Calculated properties

Formula, Symmetry, System, Theory, Remark, Result
the transition state of the gas-phase protolysis TiCl4 + HI → TiCl3I + HCl, -, singlet path, ωB97X-D3(BJ), -, bond-forming H···Cl distance 1.58 angstrom; MBO(H···Cl) for the bond being formed 0.41
amorphous indium-gallium oxide (2:1 In:Ga), -, "Ga atom (bonded to 5 O; 3.15 Å from the defect) at an O vacancy (charge +2; the missing O was bonded to 3 In and 1 Ga; nearest metals In at 2.1 Å, Ga at 2.1 Å, In at 2.4 Å, In at 2.7 Å and Ga at 3.1 Å)", r2SCAN, "not checked against measurements; a learned potential made the glass; without the cell's charged background, about 0.2 eV higher per unit of positive charge; with the core hole its sign may differ", "Ga 1s binding energy shift in the initial-state approximation, relative to the Ga mean in the pristine film -0.10 eV; initial-state contribution to the Ga 1s binding energy shift, referenced to the same atom with no defect present 0.12 eV"
a-InGaZnO4 (cooling rate 270 K/ps), -, "O atom (bonded to 1 In and 3 Zn; 3.06 Å from the defect) at interstitial H (charge -1; as a hydroxyl; nearest metals Zn at 2.1 Å, Ga at 2.3 Å, Ga at 2.5 Å, In at 2.9 Å and In at 3.2 Å)", HSE06 on r²SCAN geometries, "such values missed their lab check; a learned potential made the glass; metals trap two of the electrons, and in HSE06 such forms are almost never as stable as charge +1; includes a lasting rearrangement of the glass", nuclear quadrupole coupling constant C_Q of ¹⁷O 2.23 MHz
Au, Fm-3m, "free-standing 3.06 nm thick (110) film, 21 atomic layers, 300 K, current along [001]", PBEsol on rescaled r²SCAN geometries, not checked against measurements, ballistic electrical conductance per unit width with a rigid -0.2 eV shift of the Fermi level 29.4 G₀/nm; ballistic electrical conductance per unit width with a rigid -0.1 eV shift of the Fermi level 30.1 G₀/nm; ballistic electrical conductance per unit width with a rigid +0.1 eV shift of the Fermi level 31.2 G₀/nm; ballistic electrical conductance per unit width with a rigid +0.2 eV shift of the Fermi level 30.9 G₀/nm
bare Ru(0001), -, "reaction AlMe2* → AlMe* + Me* (further dissociation; following AlMe3 → AlMe2* + Me*; the grafted Al is bonded to three Ru of the surface), 1.01 nm² cell", r²SCAN+rVV10, "a ligand had already left the adsorbed group, unlike in the equation; other bonds change too; the starting fragment isn't quite the equation's; the surface rearranged as it relaxed", zero-point energy correction to the reaction energy -0.06 eV
"near-interface Si dangling bond backed by three C, Al2O3 on 4H-SiC(0001)", -, "0.8 Å into the 4H-SiC from interface 1, the Si face, (0001), of 4H-SiC against Al2O3, total charge +1, reaction: Si-H + H in a bond of the channel → bare Si + H2", HISS, "one path at one site in one model; an end point may not be fully relaxed; more than one step, with one saddle converged; the same calculation in HSE06 missed its lab check", activation barrier in the forward direction 0.13 eV
Si in place of Al at the Σ = 7 (321) symmetric tilt grain boundary (tilt axis [-111]) in CsCl-type NiAl, -, 1 solute atom per 0.92 nm², r2SCAN, not checked against measurements, "Rice-Wang ΔW_sep per solute, most favorable free-surface site on either side of the fracture (< 0 embrittling) 0.04 eV; ΔW_sep per unit area with the solute on its preferred fracture surface, at the most stable site 0.01 J/m2; energy to transfer the solute from a substitutional site in bulk NiAl to its most stable site on either fracture surface -0.50 eV"
NaCl-type AlN with In substituting 16.7% of the cations, -, "fully relaxed, single Al40In8N48 SQS", r²SCAN+rVV10, -, ECN(Al) 5.8; mean bond length of aluminum atoms 2.049 angstrom; ECN(In) 5.9; mean bond length of indium atoms 2.188 angstrom; ECN(N) 5.7; mean bond length of nitrogen atoms 2.066 angstrom
Cu2Al3, P-3m1, Al-rich by 0.2 at.%, PBEsol + dilute-defect thermodynamics, the same calculation in r2SCAN missed its lab check on diffusion in compounds, "Q_eff(V_Al, ⟂ c, 300 °C) = E_f + Em 1.18 eV; in-plane (basal) effective diffusion activation energy for interstitial Al at 300 °C, sum of formation and migration energies 1.84 eV; in-plane (basal) effective diffusion activation energy for interstitial Cu at 300 °C, sum of formation and migration energies 1.54 eV"
surface-hydroxylated m-HfO2(-111) (2.3 OH_t and 2.3 OH_br per nm²), -, "N atom (in C9H24HfN3O3; bonded to 2 C and Hf, and to Hf of the surface; one of 2 alike) of the adsorbed product of the step O-Hf(NEtMe)3* + O3 → O-Hf(NEtMe)2(NMeCHMe-OOOH)* (earlier: Hf(NEtMe)4 binds at O-H and loses NEtMe as HNEtMe), surface concentration Γ = 0.76 nm⁻²", HSE06 ΔSCF on r²SCAN+rVV10 geometries, not checked against measurements; the product may have lower forms, N 1s core-level shift relative to N bonded to 2 C and one Hf in gas-phase Hf(NEtMe)4 0.48 eV
the reaction Ir(Me-amd)(CO)2(g) → Ir(s) + CH3NC(CH3)NCH2(g) + 2 CO(g) + 1/2 H2(g), -, "Me-amd: N,N'-dimethylacetamidinate", optB88-vdW//rev-vdW-DF2, "this method missed its lab check, putting depositions too far uphill", "E_elec(products) − E_elec(reactants) 2.55 eV; ΔrG at 200 °C, pi = 1 bar for every gas 0.63 eV; ΔrG at 300 °C, pi = 1 bar for every gas 0.29 eV; ΔrG at 400 °C, pi = 1 bar for every gas -0.05 eV"
α-cristobalite SiO2(101) with 4.9 single Si-OH groups per nm², -, "reaction O-SiMe3* + WF6 → O-WF5* + SiMe3F (inhibitor's displacement; following O-H* + SiMe3(NMe2) → O-SiMe3* + HNMe2; the grafted Si is bonded to one O of the surface), 1.63 nm² supercell", transition-state theory on r²SCAN+rVV10, not checked against measurements; a higher saddle may lie on the way, "base-10 logarithm of the per-site rate (s⁻¹, per free site) of barrier crossing from the gas at 1 Torr and 100 °C -18.1; base-10 logarithm of the per-site rate (s⁻¹, per free site) of barrier crossing from the gas at 1 Torr and 200 °C -14.5; base-10 logarithm of the per-site rate (s⁻¹, per free site) of barrier crossing from the gas at 1 Torr and 300 °C -12.1; base-10 logarithm of the per-site rate (s⁻¹, per free site) of barrier crossing from the gas at 1 Torr and 400 °C -10.4; log10 of the rate constant in s⁻¹ from the adsorbed state at 100 °C -12.3; log10 of the rate constant in s⁻¹ from the adsorbed state at 200 °C -7.7"
W(110) (bare) against a-Si3N4 terminated by NH2 at 4.3 per nm² and NH at 4.3 per nm², -, "initial uptake of tetrakis(dimethylamido)molybdenum after the inhibitor bis(dimethylamino)dimethylsilane (100 Pa; a layer with a one-molecule gap in each cell wherever it stays), at 10 Pa precursor", transition-state theory on rev-vdW-DF2//r²SCAN+rVV10 (no better than guessing on published processes), "this method missed its lab check on sticking probabilities; first steps on ideal surfaces, not a film's selectivity; one patch of a glass that a learned potential made; the reference surface relaxed to a lower form; the slab has a lower form; this approach missed its lab check on selectivity; uptake on W(110) may be too high", log10 of the uptake rate ratio of W(110) to Si3N4 at 150 °C 7.3; log10 of the uptake rate ratio of W(110) to Si3N4 at 250 °C 7.2; log10 of the uptake rate ratio of W(110) to Si3N4 at 350 °C 7.1
"Si-rich hydrogenated amorphous silicon nitride (a-SiN:H, 13 at.% H, Si52N56H16 supercell)", -, "reaction Si-N + NH3 → Si-NH2 + H-N of one molecule with one Si-N bond, at one 1.78 Å bond picked as typical, with the attacked Si bonded to 3 N and 1 Si, and the leaving N to 3 Si at angles of 116° and 122° to the bond", r²SCAN on r²SCAN+rVV10 geometries, the same calculation in r2SCAN+rVV10 missed its lab check on reaction energies; the glass is a bond-switching model; the attacked bond doesn't fully break, E(product) − E(empty glass) − E(free molecule) 1.78 eV
"Si(100)-(2×1), with one NH2 and one H on each dimer, and every NH2 on the same side of the row", -, "reaction BuSH → SBu* + H* (by S-H scission, opening one of the surface's Si-Si bonds; BuSH = butanethiol), 1.18 nm² cell", r²SCAN+rVV10, not checked against measurements, "reaction energy with the products still adsorbed, referenced to the separated reactants -0.86 eV"
amorphous Ta2O5 surface of 4.7 OH/nm² carrying the O-MoO2Cl* product of the MoO2Cl2 step O-H* + MoO2Cl2 → O-MoO2Cl* + HCl, -, "reaction MoO2Cl* + H2 → MoHOCl(OH)*, surface cell area 1.27 nm²", optB88-vdW//r²SCAN+rVV10, not checked against measurements; one patch of a glass that a learned potential made; the precursor's own reaction is doubtful; the reference surface relaxed to a lower form; the slab has a lower form, "ETS − E(separated reactants) 1.53 eV; reaction energy with the products still adsorbed, referenced to the separated reactants 0.37 eV"
amorphous In-Zn oxide (In:Zn = 1:3), -, "In atom (bonded to 6 O; 3.39 Å from the defect) at an O vacancy holding two H (charge 0; as two H on metals; the missing O was bonded to 1 In and 3 Zn; nearest metals Zn at 2.1 Å, Zn at 2.1 Å, Zn at 2.3 Å, In at 2.3 Å and Zn at 3.2 Å)", r2SCAN, "such values missed their lab check, which had only other elements; a learned potential made the glass", ¹¹⁵In nuclear quadrupole coupling constant (C_Q) 114 MHz; electric-field-gradient (EFG) asymmetry η 0.66
amorphous In-Ga-Zn oxide (In:Ga:Zn = 1:1:4), -, "Zn atom (bonded to 4 O at 1.92 to 2.07 Å), defect-free, quenched sample 4", r²SCAN with semicore states, "such values missed their lab check; a learned potential made the glass; the sign means little, as η is near 1", ⁶⁷Zn NMR quadrupolar coupling parameter C_Q -21.2 MHz
ZnO (P63mc) with Zr on 2.08% of the Zn sites (8.8×10²⁰ cm⁻³), -, "periodic array of neutral dopants, at the undoped r2SCAN lattice", r2SCAN, the same calculation in HSE06 missed its lab check, "SOC-induced change in the optical effective mass (undoped host, rigid-band approximation, same electron concentration) 0.0 %"
NiCl2(10-14) with one added NiCl2 unit, -, "reaction Ni* + 2 Cl* + pyridine(g) → NiCl2(py)(g) (py = pyridine) at the added Ni atom (originally bonded to 4 Cl), 1.44 nm² cell", HSE06-D3(BJ)//r²SCAN+rVV10, not checked against measurements, energy of the overall reaction per atom removed 0.03 eV
amorphous In-Ga-Zn-O (In:Ga:Zn = 1:1:2), -, "O atom (bonded to 1 In, 1 Ga and 2 Zn; 3.81 Å from the defect) at an O vacancy (charge +2; the missing O was bonded to 1 In and 3 Zn; nearest metals In at 2.1 Å, Zn at 2.3 Å, Zn at 2.5 Å, Zn at 2.8 Å and Ga at 3.4 Å)", HSE06 on r²SCAN geometries, such values missed their lab check; a learned potential made the glass, nuclear quadrupole coupling constant C_Q of ¹⁷O -2.44 MHz
reaction (Cp)* → CHCHCHCHCH* on Si-terminated PtSi(011) (axes b < a < c), -, -, harmonic transition-state theory on RPBE//rev-vdW-DF2, -, "log10 k_fwd (s⁻¹) at 200 °C -3.4; log10 k_fwd (s⁻¹) at 300 °C -0.3; log10 k_fwd (s⁻¹) at 400 °C 1.8; 300 °C reverse rate constant, log10(k/s⁻¹) 0.7"
oxygen vacancy near the a-Hf0.5Zr0.5O2/a-SiO2 interface, -, "5.6 Å from interface 1 in a-Hf0.5Zr0.5O2, coordinated by 3 Zr", r2SCAN, one site in one model; the glass itself may hold the carrier; not converged with the cell's size; the same calculation in HSE06 missed its lab check, "trap energy ET − EV for the 0/-1 transition, with respect to the a-Hf0.5Zr0.5O2 valence band 3.76 eV; trap energy ET − EV for the -1/-2 transition, with respect to the a-Hf0.5Zr0.5O2 valence band 3.98 eV"
gaseous ClF5⁻, -, "doublet, anion of: chlorine pentafluoride", ωB97X-D3(BJ), -, zero point energy (ZPE) 0.264 eV; minimum harmonic frequency ω_min 150 cm^-1; ω_max (harmonic) 621 cm^-1
Si2CN4, Aea2, Al_i center, DD-RSH-CAM, a lower state may be missing; a charge may not be stable; this method missed its lab check, trap level Et − Ev (+3/+2) 3.04 eV; trap depth Ec − Et (+3/+2) 4.43 eV; trap level Et − Ev (+2/+1) 3.10 eV; trap depth Ec − Et (+2/+1) 4.37 eV
Mo, Im-3m, "step along [001] on the (110) surface, unreconstructed, monatomic step, from vicinal (210), terrace width 6.6 Å", r²SCAN+rVV10 on rescaled PBEsol geometries, such dipoles came out smaller than the few measured ones, step-induced dipole moment μ per edge repeat (μ > 0 lowers the work function) 0.292 D
bare anatase TiO2(101), -, -, r²SCAN+rVV10, "a thin slab's edges, which may be those of its other face", energy of the top of the valence band relative to the vacuum level -7.74 eV; conduction band edge energy on the absolute vacuum scale -5.00 eV
gaseous MoCp2F2, -, name: bis(cyclopentadienyl)difluoromolybdenum, r²SCAN-D4//ωB97X-D3(BJ), not checked against measurements; an electronic state is unsure, vertical detachment energy (VDE) of the structurally rearranged anion 2.35 eV
bare (111)-oriented rhodium surface, -, "Co atom (in C2CoNO3; bonded to N and 2 C, and to 3 Rh of the surface) of reacted Co(CO)3(NO) (split into C2CoNO3 (on Rh) and CO (on Rh)), surface concentration Γ = 1.01 nm⁻²", r²SCAN on r²SCAN+rVV10 geometries, other products may be lower, "Bader charge on Co in the ground state 0.59 e; net Bader charge of the core-ionized cobalt atom, core-hole charge included 0.43 e; screening electrons gained by the adsorbate with the core hole (Bader count, which overstates charge transfer) 0.97"
bixbyite In2O3, Ia-3, "Hf_In–O_i complex, charge +1, C1 symmetry, local vibrational mode: the highest of 2, mainly a stretch of O-O", HSE06 at r²SCAN's lattice, "its lab check passed, but had no case like this", harmonic wavenumber 1003 cm^-1
"hydroxylated α-Al2O3(0001), with 15.3 bridging OH per nm²", -, "band of the bend of OH bonded to two Al (the 3rd highest in wavenumber of 4 such; 2 modes per cell) at the reacting site before the step O-H* + SiMe3Cl → O-SiMe3* + HCl, 1.4 nm² cell", HSE06-D3(BJ), "not checked against measurements; less sure, as it couples to atoms that were held", IIR per cell (E ⊥ surface) 4.5 km/mol
cleavage of the Ge–Si bond by aqueous HF2⁻ in the Ge(OH)2F-SiH3 cluster model of SiGe, -, "plus 3 explicit H2O, etchant conc. 1 M, proceeding associatively on a path other than the lowest found", ωB97M-V/SMD//B3LYP-D4, this method missed its lab check; ωB97M-V's barriers for Ge and SiGe are far above those from measured etch rates, "effective activation Gibbs energy at 25 °C (maximum rise above the lowest preceding minimum, reactants included) 159.0 kJ/mol"